DFT results

Crystal	Space group	System	Method	S LVM energy (lowest of 3 modes, fixed host) [meV]	S LVM energy (middle of 3 modes, fixed host) [meV]	Highest S vibrational frequency ħω in the rigid-lattice approximation [meV]
titanium trialuminide	I4/mmm	S hopping between interstitial positions, highest TS for 3D diffusion, S coordination: 4 Al + 1 Ti, off-lattice host Al	r2SCAN	23	32	54